a Fe(110) (Im-3m)/Rb2Se(110) (Fm-3m) stack was studied in r2SCAN+rVV10 with HSE06 band edges (remark: this method failed a lab check: a barrier's change between two metals on one substrate), where its electron barrier equals 0.184 eV and its hole barrier equals 2.45 eV.